{"formula": "glassy InGaZnO₄", "case": "Zn atom (bonded to 5 O; 3.88 Å from the defect) at an O vacancy holding two H (charge +2; as one H on metal and a hydroxyl; the missing O was bonded to 2 In and 1 Ga; nearest metals Ga at 1.8 Å, In at 2.1 Å, In at 3.0 Å, Ga at 3.7 Å and Ga at 3.7 Å)", "xc": "r²SCAN", "remark": "not checked against measurements; a learned potential made the glass; without the cell's charged background, about 0.2 eV higher per unit of positive charge; with the core hole its sign may differ", "initial-state Zn 1s binding-energy shift (relative to its element's mean in the defect-free film) [eV]": 0.21, "initial-state Zn 1s binding-energy shift (relative to the same atom without the defect) [eV]": 0.17}